{"compound": "amorphous HfO2 with 6.7 OH per nm²", "system": "reaction Ge2H6 → GeH2(GeH3)* + H*, 1.19 nm² cell", "method": "ωB97M-V//r2SCAN+rVV10", "remark": "not checked against measurements; one patch of a glass that a learned potential made; other bonds change too; the product is barely a minimum", "reaction energy to the adsorbed products, relative to the separated reactants [eV]": 0.74}
{"compound": "clean (0001) surface of ruthenium", "system": "reaction TaCl5 → TaCl4* + Cl* at a full inhibitor layer of butanethiol (bound by BuSH → C4H9S* + ½ H2; 5.7 per nm²), 1.57 nm² surface unit cell, gas-phase pressure of 10 Pa", "method": "transition-state theory on optB88-vdW//r2SCAN+rVV10", "remark": "not checked against measurements; an unconfirmed saddle; the inhibitors move aside, over an unknown barrier; the product can fall back, so it assumes a further step that takes 1 s; with estimated vibrations", "log10 of the site-normalised net rate (s⁻¹) at 250 °C, parallel reactions not considered": -25.9, "log10 of the site-normalised net rate (s⁻¹) at 400 °C, parallel reactions not considered": -23.2, "log10 of the site-normalised net rate (s⁻¹) at 550 °C, parallel reactions not considered": -21.4}
{"compound": "CoSi₂(111) terminating in a Si-Co-Si sandwich layer, without adsorbates", "system": "MoO2Cl2 adsorbed on a full inhibitor layer of (dimethylamino)trimethylsilane (bound by SiMe3(NMe2) → SiC5H14N* + H*; 2.7 per nm²), 1.10 nm² surface unit cell, gas-phase pressure of 10 Pa", "method": "transition-state theory on rev-vdW-DF2//r2SCAN+rVV10", "remark": "not checked against measurements; it binds more strongly between the inhibitors; rates may be too high at low temperature; with estimated vibrations", "log10 of the fractional coverage of physisorbed or chemisorbed intact molecules in equilibrium with the gas at 400 °C, not counting reactions": -9.8}
{"compound": "bare NiSi(010), in the setting Pnma, whose b is the shortest axis", "system": "reaction Mo(CO)6 → Mo(CO)5* + CO*, 1.13 nm² cell, gas at 10 Pa", "method": "transition-state theory on r2SCAN+rVV10", "remark": "this method missed its lab check on sticking probabilities; a lower path may exist; the product can fall back, so it assumes a further step that takes 1 s; the slab has a lower form", "log10 of the site-normalised net rate (s⁻¹) at 150 °C, parallel reactions not considered": 0.2, "log10 of the site-normalised net rate (s⁻¹) at 250 °C, parallel reactions not considered": 1.7, "log10 of the site-normalised net rate (s⁻¹) at 350 °C, parallel reactions not considered": 1.3, "log10 of the site-normalised net rate (s⁻¹) at 450 °C, parallel reactions not considered": 0.6}
{"compound": "bare Cu(111)", "system": "reaction [C3H3N2]* + Ru(tmm)(CO)3 → [C3H3N2]Ru(tmm)(CO)2* + CO (Ru(tmm)(CO)3 = tricarbonyl(trimethylenemethane)ruthenium) at a full inhibitor layer of imidazole (bound by imidazole → C3H3N2* + ½ H2; 6.1 per nm²), 1.48 nm² cell, gas at 10 Pa", "method": "transition-state theory on r2SCAN+rVV10", "remark": "not checked against measurements; from a constrained structure, not a true saddle; the final products' energy is unknown; with estimated vibrations", "log10 of the site-normalised net rate (s⁻¹) at 150 °C, parallel reactions not considered": -35.6, "log10 of the site-normalised net rate (s⁻¹) at 250 °C, parallel reactions not considered": -29.0, "log10 of the site-normalised net rate (s⁻¹) at 350 °C, parallel reactions not considered": -24.5}
{"compound": "a-Ta₂O₅ slab with 4.7 surface OH per nm²", "system": "reaction MoCl5 → MoCl4* + Cl* at a full inhibitor layer of acetylacetone (enol) (bound by Hacac + OH* → C5H7O2* + H2O; 3.1 per nm²), less one molecule per cell,, 1.27 nm² surface unit cell, gas-phase pressure of 10 Pa", "method": "transition-state theory on optB88-vdW//r2SCAN+rVV10", "remark": "not checked against measurements; a product has no bond to the surface, and might desorb; from a constrained structure, not a true saddle; one patch of a glass that a learned potential made; other bonds change too; the product can fall back, so it assumes a further step that takes 1 s; the reference layer relaxed to a lower form; the slab has a lower form; with estimated vibrations", "log10 of the site-normalised net rate (s⁻¹) at 400 °C, parallel reactions not considered": 1.2, "log10 of the site-normalised net rate (s⁻¹) at 550 °C, parallel reactions not considered": -1.5}
{"compound": "α-cristobalite SiO2(101) with 4.9 OCH3 per nm²", "system": "reaction Mo(CO)6 → Mo(CO)5* + CO, 1.63 nm² cell", "method": "optB88-vdW//r2SCAN+rVV10", "remark": "not checked against measurements", "reaction energy to the adsorbed products, relative to the separated reactants [eV]": 0.46, "ΔE, separated reactants → separated products [eV]": 0.58, "energy required to desorb the gaseous product [eV]": 0.13}
{"compound": "TiN(111), with a full layer of O in the places of the next N, and H on one O in three, carrying the product of O-H* + CoCp2 → O-Co(C5H5)* + CpH", "system": "H2 adsorbed, 0.93 nm² surface unit cell, gas-phase pressure of 10 Pa", "method": "transition-state theory on rev-vdW-DF2//r2SCAN+rVV10", "remark": "not checked against measurements; the precursor's own reaction is doubtful", "log10 of the fractional coverage of physisorbed or chemisorbed intact molecules in equilibrium with the gas at 250 °C, not counting reactions": -7.3}
{"compound": "clean (110) surface of tungsten", "system": "reaction [C4H10O3Si]H* + Hf(NMe2)4 → [C4H10O3Si]Hf(NMe2)3* + HNMe2 (Hf(NMe2)4 = tetrakis(dimethylamido)hafnium) at a full inhibitor layer of butyltrihydroxysilane (bound by Si(nBu)(OH)3 → SiC4H11O3* + ½ H2; 5.4 per nm²), less one molecule per cell,, 1.48 nm² surface unit cell, gas-phase pressure of 10 Pa", "method": "transition-state theory on r2SCAN+rVV10", "remark": "not checked against measurements; the reference layer relaxed to a lower form; with estimated vibrations", "log10 of the site-normalised net rate (s⁻¹) at 150 °C, parallel reactions not considered": -13.1, "log10 of the site-normalised net rate (s⁻¹) at 250 °C, parallel reactions not considered": -11.9, "log10 of the site-normalised net rate (s⁻¹) at 350 °C, parallel reactions not considered": -11.1}
{"compound": "bare Mo(110)", "system": "reaction C2H5S* → C2H5* + S* at a full inhibitor layer of ethanethiol (bound by EtSH → C2H5S* + ½ H2; 5.9 per nm²), 1.54 nm² cell", "method": "transition-state theory on rev-vdW-DF2//r2SCAN+rVV10", "remark": "r2SCAN+rVV10 missed its lab check on layers' densities and losses; the products may lie far above their lowest places; with estimated vibrations", "lg(k_rev/s⁻¹), T = 250 °C": 8.9}
{"compound": "a-MoO₃ surface (4.1 OH nm⁻²) representing the native oxide of molybdenum", "system": "reaction O-H* + Ru(EtCp)2 → O-Ru(EtCp)* + EtCpH (Ru(EtCp)2 = bis(ethylcyclopentadienyl)ruthenium) at a full inhibitor layer of pyridine (bound by pyridine → C5H4N* + H*; 2.0 per nm²), surface cell area 1.46 nm²", "method": "rev-vdW-DF2//r2SCAN+rVV10", "remark": "not checked against measurements; a structure isn't fully relaxed; one patch of a glass that a learned potential made", "reaction energy to the adsorbed products, relative to the separated reactants [eV]": 0.20}
{"compound": "clean Rh(111) compared with amorphous SiO₂ with an OH density of 4.1 nm⁻²", "system": "initial uptake of MoOCl4 with no inhibitor, at 10 Pa precursor", "method": "transition-state theory on r2SCAN+rVV10 (no better than guessing on published processes)", "remark": "this method missed its lab check on sticking probabilities; first steps on ideal surfaces, not a film's selectivity; one patch of a glass that a learned potential made; the slab has a lower form; this approach missed its lab check on selectivity; uptake on Rh(111) may be too high", "lg of the substrate-to-substrate uptake rate ratio, Rh(111) divided by SiO₂, T = 250 °C": 1.2, "lg of the substrate-to-substrate uptake rate ratio, Rh(111) divided by SiO₂, T = 400 °C": 1.8, "lg of the substrate-to-substrate uptake rate ratio, Rh(111) divided by SiO₂, T = 550 °C": 2.3}
{"compound": "amorphous Si3N4 with 4.3 NH2 and 4.3 NH per nm², carrying the product of Ru(PhEt)(Et-chd) → Ru(PhEt)* + Et-chd", "system": "reaction Ru(PhEt)* + H2 → Ru(PhEt)(H2) (which leaves the surface, with the co-reactant's H-H bond parted), 1.16 nm² cell", "method": "ωB97M-V//r2SCAN+rVV10", "remark": "not checked against measurements; a higher saddle may lie on the way; a lower path may exist; a spin crossing wasn't calculated; its edge-sharing tetrahedra may be unusually reactive; its electronic state is in doubt; one patch of a glass that a learned potential made; the precursor's own reaction is doubtful; the reference surface relaxed to a lower form; the slab has a lower form; the surface rearranged as it relaxed", "E_TS − E(separated reactants) [eV]": 0.48}
{"compound": "clean (0001) surface of cobalt", "system": "reaction Ru(tmm)(CO)3 → C7H5O3Ru* + H* (by C-H scission; Ru(tmm)(CO)3 = tricarbonyl(trimethylenemethane)ruthenium) at a full inhibitor layer of butanal (bound by butanal → C4H7O* + ½ H2; 6.1 per nm²), 1.47 nm² surface unit cell, gas-phase pressure of 10 Pa", "method": "transition-state theory on r2SCAN+rVV10", "remark": "not checked against measurements; a structure isn't fully relaxed; from a constrained structure, not a true saddle; the inhibitors move aside, over an unknown barrier; with estimated vibrations", "Arrhenius activation energy at 250 °C, relative to the adsorbed state [eV]": 4.98, "log10 A (s⁻¹), reaction from the adsorbed state, 250 °C": 12.2, "log10 k_fwd (k_fwd in s⁻¹, adsorbed reactant) at 250 °C": -35.7, "log10 of the reactive sticking coefficient at 250 °C": -50.8}
{"compound": "bare cubic-phase TaN(100) with a distortion", "system": "reaction C2H3O2* → C2H3O* + O* at a full inhibitor layer of acetic acid (bound by AcOH → C2H3O2* + ½ H2; 5.2 per nm²), surface cell area 1.54 nm²", "method": "transition-state theory on optB88-vdW//r2SCAN+rVV10", "remark": "r2SCAN+rVV10 missed its lab check on layers' densities and losses; a structure isn't fully relaxed; faster ways of decomposing weren't searched; the ideal slab's distortion is peculiar to this cell; the product can fall back, so it assumes a further step that takes 1 s; the products may lie far above their lowest places; with estimated vibrations", "log10 of the site-normalised net rate (s⁻¹) at 150 °C, parallel reactions not considered": -17.5, "log10 of the site-normalised net rate (s⁻¹) at 250 °C, parallel reactions not considered": -14.2, "log10 of the site-normalised net rate (s⁻¹) at 350 °C, parallel reactions not considered": -11.9, "log10 of the site-normalised net rate (s⁻¹) at 450 °C, parallel reactions not considered": -10.2}